monoclinic HfO2 (P21/c), Mg on Hf's site next to W on Hf's site, charge -2, spin 1, about C1 symmetry, nucleus: W with 7 O at 1.96 to 2.22 Å, part of the defect and with the most spin | DD-PBE0 on HSE06 geometries (remark: transition-metal guests' couplings missed their lab check; much of the isotropic part may be the PAW potential's error; the PAW potential made test molecules' isotropic parts too large; the orbital term is left out, and may be large; the isotropic part lacks core polarization) | isotropic hyperfine parameter a for ¹⁸³W: -194 MHz